Task: estimate the r²SCAN result for manganese impurity at the Σ5 (210)[001] symmetric tilt boundary in fcc iridium (dopant on Ir site, 1.21 dopant atoms/nm²).
Answer: closest Mn-Ir approach 2.82 angstrom, QTAIM (Bader) atomic charge of the Mn solute 1.04 e, normal expansion relative to the clean grain boundary 0.01 angstrom and m_Mn, magnetic moment of the Mn solute 3.95 μB